## WZr3C4 (space group Amm2)
r2SCAN results
mass density: 6.799 g/cm^3
mean nearest-neighbour distance: 2.069 angstrom
cell parameter a: 3.516 angstrom
lattice constant b: 7.027 angstrom
lattice parameter c: 9.994 angstrom
mean distance d_avg of the 4 nearest atoms from the Zr site: 2.207 angstrom

## Y3CuSnS7 (space group P63), +2% (0001) biaxial strain
HSE12s results
calculated direct band gap: 2.851 eV

## LiZn2GaAl (space group I-4m2)
PBEsol results
mean atomic volume: 17.1 Å^3/atom

## CuPS3 (space group P42/mnm), uniaxial [001] strain of +3.6%
r²SCAN+D4 results
mean atomic volume: 20.4 Å^3/atom

## Hf2ZrMoC4 (space group Pmmm)
r2SCAN results
mass density: 10.25 g/cm^3
mean nearest-neighbour distance: 2.264 angstrom
cell parameter a: 3.231 angstrom
lattice constant b: 4.580 angstrom
lattice parameter c: 6.484 angstrom
mean distance d_avg of the 6 nearest atoms from the Hf site: 2.289 angstrom

## Ta2CO (space group P3m1)
HSE03 results
mean atomic volume: 13.5 Å^3/atom

## ordered Si0.5Ge0.5 (space group P-3m1), +0.75% (0001) biaxial strain
HSE06 results
calculated energy gap: 0.70 eV
experiment: Si0.5Ge0.5 (alloy, amorphous): optical gap 1.45 eV (film, hydrogenated a-Si,Ge:H, about 50 at.% Ge, glow discharge, Tauc plot)

## YCu4In (space group F-43m)
PET-OMAD-S (machine-learned potential) results
bulk modulus K: 102 GPa

## Ba2GaTaO6 (space group Fm-3m)
evGW@r²SCAN results
calculated direct band gap: 6.395 eV

## Ti3Mo2Cu (space group P4/mmm)
PBEsol results
formation enthalpy: -0.11 eV/atom

## InGaS2Se (space group Cmc21), uniaxial [010] strain of -0.75%
r²SCAN+D3(BJ) results
remark: without LO-TO splitting
highest optical phonon frequency at Γ: 387 cm-1

## tricopper silicide (space group Pm-3m)
PET-MAD-S 1.6 (machine-learned potential) results
ΔE (vs. I4/mmm phase): 10.45 meV atom⁻¹